{"compound": "YNiAl2", "space_group": "Cmcm", "method": "GGA-PBE", "E_form [eV/atom]": -0.66}